Calculated properties

Compound	Space group	Functional	Calculated band gap [eV]
GaAlN2	P3m1	GW (G0W0 from PBE)	3.85